## YIn2ScN4 (space group Pm)
PET-OMAD-S (machine-learned potential) results
volume: 15.6 Å³/atom

## Y3Rh2Ag (space group P4/mmm), +1.5% biaxial strain in the (001) plane, other dimensions held
PBEsol results
remark: without LO-TO splitting
top optical phonon: 191 cm-1

## BaCaAuAs (space group F-43m)
WC results
volume: 27.0 Å³/atom

## ordered CuAlS1.5Te0.5 (space group C2), +1.5% biaxial strain in the (100) plane
PET-MAD-S 1.6 (machine-learned potential) results
energy relative to the unstrained cell: 2.229 meV/atom
mean in-plane stress, positive in tension: 1.157 GPa